First-principles data

compound; space group; case; method; remark; result; measured
InGaSe2; P4/mmm, No. 123; (110) facet, 8.5 Å film; PBEsol+D3(BJ); doubtful: the k-mesh, or the interpolation on it, may be too coarse; workfunction 4.55 eV; -
BiSbTe3; P2/m, No. 10; atomically thin sheet, 1 layer; PBE+D3(BJ); -; "average nearest-neighbor distance 3.037 Å; thickness between the outermost atoms 7.531 Å; lattice parameter a 4.292 Å; lattice parameter b 7.455 Å"; -
Co; Fm-3m; (111) surface, 16.0 Å film; DFT (LDA); -; theoretical band gap 0.00 eV; bulk Co (A1, Fm-3m): band gap = 0 eV (metallic, no gap)
fluorite-type lutetium dihydride; Fm-3m, No. 225; neutral interstitial C atom, 24-atom cell; TPSS; -; DOS near EF (about ±0.4 eV) 0.127 states/eV per atom; -
diamond-cubic Ge; Fd-3m; -; GFN1-xTB (tight binding); -; B0 70 GPa; bulk modulus = 75 GPa (4-coordinated)
Ba2Mn2OSe2F2; I4/mmm, No. 139; (100) facet, 6.4 Å film; DFT (PBEsol); -; magnetic moment 0.92 μ_B/atom; -
fluorite-type cobalt disilicide; Fm-3m, No. 225; (111) facet, 9.3 Å film; DFT (PBE); -; surface formation energy 1.49 J m⁻²; -
ScZnAlO4; R3m, No. 160; Cu incorporated on the Zn sublattice, under -3% of biaxial strain in the (0001) plane (on the ordered crystal's own axes), 1 in 4; AM05; doubtful: it includes the strain energy of another functional's geometry; substitutional energy 2.70 eV; -
Cd2SeTe; P3m1, No. 156; -; DFT (PBE); -; "lattice parameter a 4.518 Å; c 7.394 Å; calculated density 5.481 g cm⁻³; average nearest-neighbor distance 2.725 Å; closest atom–atom distance 2.679 Å"; -
L10 PdPt; P4/mmm, No. 123; -; PET-OMat-S (machine-learned potential); -; B0 204 GPa; -
Cd2Zn3S4Se; R3m; -; DFT (PBE); doubtful: it includes the strain energy of another functional's geometry; E_form -0.72 eV atom⁻¹; -
Sn3GeO8; Immm, No. 71; Ga incorporated on the Sn sublattice (site 2 of 2), 1 in 6; mBJ; -; "total magnetization of the cell 1 μ_B; largest single-site spin moment (m_max) 0.180 μ_B"; -
nickel arsenide; -; (11-20)-oriented slab, about 7 Å thick; DFT (PBE); -; DOS near EF (about ±0.2 eV) 0.627 states/eV per atom; -
InGa2P3; I-4m2, No. 119; (100) facet, 7.9 Å film; HSE06@PBE; -; theoretical band gap 1.80 eV; -
rhombohedral indium monoselenide; -; -; PBE+D4; -; mean atomic volume 29.4 A^3/atom; -
MoPt; P-6m2; neutral Pt-on-Mo antisite, under -1% of biaxial strain in the (0001) plane, 36-atom cell, Pt-rich; PET-OMAD-S (machine-learned potential); -; defect formation energy -0.56 eV; -
B2 ruthenium monosilicide; -; As incorporated on the Si sublattice, 1 in 16; PW91; doubtful: it includes the strain energy of another functional's geometry; substitutional energy 1.57 eV; -
ZrSnS4; -; (110) film, about 8 Å thick ({100} on the underlying cubic axes); DFT (PBEsol); -; CBM depth below vacuum 5.30 eV; -
TaWN2; Pmc21; (010) surface, 11.7 Å film; DFT (PBE); -; surface formation energy 2.41 J m⁻²; -
Ti3Sn2Sb2; C2/m, No. 12; -; PBE+SOC; -; DOS near EF (about ±0.2 eV) 0.843 states/eV per atom; -
Si2SnGe; P-4m2, No. 115; -; BLYP; -; mean atomic volume 26.7 A^3/atom; -
GaNi2Al; Fm-3m, No. 225; neutral missing Ga atom, 32-atom cell; DFT (PBE); -; "mean outward NN displacement Δr around the defect -0.017 Å; maximum host-atom displacement 0.039 Å"; -
Sb2SeTe2; R3m, No. 160; atomically thin sheet, 1 layer; PBE+D3(BJ); doubtful; valence band maximum below the vacuum level 4.89 eV; -
Hf3ZrN4; R-3m, No. 166; -; PET-MAD-S 1.6 (machine-learned potential); -; "C44 176.2 GPa; Poisson's ratio from the Hill-averaged bulk and shear moduli 0.255; aggregate compressional wave velocity VP 5.736 km s⁻¹; transverse sound velocity vt of the polycrystalline aggregate 3.292 km s⁻¹; elastic-constant Debye temperature TD 478.6 K"; -
WSSe; Cm, No. 8; atomically thin sheet, 1 layer; r²SCAN+rVV10; doubtful; valence band maximum below the vacuum level 5.99 eV; -
TiSi2-type titanium digermanide; -; (010) facet, 8.5 Å film; DFT (LDA); -; DOS near EF (about ±0.2 eV) 0.545 states/eV per atom; -
LiInSe2; Pna21; (010) surface, 4.2 Å film; HSE06@PBE; -; theoretical band gap 3.20 eV; bulk LiInSe2 (Pna21): band gap = 2.83 eV (298 K)
rock-salt LaSb; Fm-3m; neutral Sb vacancy, 32-atom cell; DFT (LDA); -; DOS near EF (about ±0.4 eV) 0.322 states/eV per atom; -
MnCoTe; F-43m, No. 216; Fe incorporated on the Co sublattice, 1 in 8; DFT (PBEsol); -; substitutional energy 0.32 eV; -
gahnite (zinc aluminate); -; neutral missing Zn atom, 28-atom cell; DFT (PBE); -; "theoretical maximum gap around the Fermi energy 3.676 eV; theoretical highest occupied to lowest unoccupied eigenvalue gap 0.000 eV"; -
Zr2TiN3; P-3m1, No. 164; Hf incorporated on the Zr sublattice, 1 in 8; r²SCAN+D3(BJ)+SOC; -; DOS near EF (about ±0.4 eV) 0.334 states/eV per atom; -
Ta2NbSi6; C222, No. 21; -; PET-OMat-S (machine-learned potential); -; mean atomic volume 14.7 A^3/atom; -